First-principles data

Compound; Space group; System; Functional; Remark; Result; lab value
ordered CaSn0.5Ge0.5Te2; P2/m, no. 10; Pb dopant on a Sn site (Pb_Sn), 1 in 4; HSE06; -; substitutional energy -0.4 eV; -
La2IrRhB2N2; P-4m2, no. 115; -; PBEsol; without LO-TO splitting; highest Γ-point phonon frequency 943 1/cm; -
(10-10) BaRh2In surface; P63/mmc, no. 194; 4.0 Å film; PBEsol; doubtful; density of states within about 0.2 eV of the Fermi energy 1.270 states/eV per atom; -
Ag2SiS3; Cmc21; (100) surface, 17.1 Å film; HSE12s; -; ionization potential (IP) 6.4 eV; -
Pd2AuIn; P4/mmm, no. 123; neutral C in an interstitial position (C_i), 32-atom cell, from the pure elements; PET-OMAD-S (machine-learned potential); -; formation enthalpy 2.9 eV; -
B2 YIn; -; Zr dopant on an Y site (Zr_Y), 1 in 16; r2SCAN; -; substitutional energy 1.0 eV; -
PbSnS2; R-3m, no. 166; neutral missing Sn atom (v_Sn), 32-atom cell; B3LYP; -; "computed max. energy gap near E_F 1.050 eV; computed HOMO-LUMO gap 1.050 eV"; undoped PbSnS2 (Pnma): optical gap 1.05 eV
MgZrAg; P4/nmm; (110) surface, 11.6 Å film; HSE12; doubtful: it includes the strain energy of another functional's geometry; surface energy per unit area 1.5 J/m2; -
Cu2HfS3; C2/m, no. 12; -; PET-MAD-S 1.6+D3(BJ) (machine-learned potential); -; B_0 60 GPa; -
B20 nickel monosilicide; P213, no. 198; Bi dopant on a Ni site (Bi_Ni), 1 in 16; PET-OMat-S (machine-learned potential); -; substitutional energy 5.0 eV; -
RbK2I3; P-3m1; neutral Rb antisite on the K site, 24 atoms per supercell, pure elements as reference; LDA; -; formation enthalpy 0.0 eV; -
Ni3Fe5; Cmmm, no. 65; -; PET-OMat-S (machine-learned potential); -; atomic volume 11 Å^3/atom; -
HfNb5C4; P-1, no. 2; neutral Hf antisite on the Nb site (Hf_Nb) (site 1 of 3), 30-atom cell; HSE06; -; density of states within about 0.4 eV of the Fermi energy 0.322 states/eV per atom; -
Sc6ZnSe5; C2/m, no. 12; neutral missing Se atom (v_Se) (site 1 of 3), 36-atom cell, from the pure elements; PET-OMat-S (machine-learned potential); -; formation enthalpy 3.9 eV; -
LaAg4Zn8; C2/m; neutral Zn vacancy (site 4 of 4), 26-atom cell, from the pure elements; PBEsol; -; formation enthalpy 0.8 eV; -
Ti3NbCo8; Cm, no. 8; neutral missing Ti atom (v_Ti) (next to 12 Co, 3 Nb and 1 Ti), 36-atom cell, from the pure elements; SOGGA11; doubtful: it includes the strain energy of another functional's geometry; formation enthalpy 1.6 eV; -
(11-20) CoNi3Cu2 surface; P3m1, no. 156; 6.2 Å film; PBEsol; -; net spin moment 0.6 Bohr magnetons per atom; -
Hf3MnIr2; P4/mmm, no. 123; neutral Ir antisite on the Mn site (Ir_Mn), 24-atom cell; r2SCAN; -; density of states within about 0.4 eV of the Fermi energy 0.549 states/eV per atom; -
ordered KSbSe0.5Te1.5; P1, no. 1; neutral Te antisite on the Se site (Te_Se), 32-atom cell, from the pure elements; r2SCAN; doubtful: it includes the strain energy of another functional's geometry; formation enthalpy 0.5 eV; -
orthorhombic cadmium metastannate; -; Ta dopant on a Sn site (Ta_Sn), 25% Ta; r2SCAN; -; "unit cell dimension a 5.618 Å; unit-cell parameter b 7.953 Å; c-axis lattice parameter 5.507 Å; average nearest-neighbor distance at the 6-coordinate dopant site 2.007 Å; volumetric strain based on volume per atom 1.516 %"; -
LaAgSeTe; R-3m, no. 166; neutral missing Ag atom (v_Ag), 32-atom cell, from the pure elements; r²SCAN-L; doubtful: it includes the strain energy of another functional's geometry; formation enthalpy 0.7 eV; -
Pb2TiSnO6; I4mm, no. 107; -; PBEsol+U; doubtful: it includes the strain energy of another functional's geometry; formation energy referenced to the P4mm phases of PbTiO3 and PbSnO3 0.733 meV atom⁻¹; -
(010) Ag3GeS4 surface; Pmn21, no. 31; 13.6 Å film; PBEsol; -; density of states within about 0.2 eV of the Fermi energy 0.560 states/eV per atom; -
γ-TaNO; -; Bi dopant on a Ta site (Bi_Ta) (next to 4 N and 2 O), 1 in 16; PET-OMat-S (machine-learned potential); -; substitutional energy 7.3 eV; -